Calculated properties

trigonal Ga₂Al₄P₅As (space group P3m1) by PBEsol → E_form -0.49 eV/atom
In2Ga2AlSb5 (space group C2221), +1% biaxial strain in the (001) plane by PBEsol → atomic volume 31.3 Å^3/atom
orthorhombic YSCl (space group Pmmn) by GLLB-SC (remark: doubtful) → m_h* (harmonic average over directions) 0.567 m₀
monoclinic NbAl₆ intermetallic (space group C2/m) by PBEsol → min. optical phonon freq. at Γ (imag. as negative) 116.5 cm^-1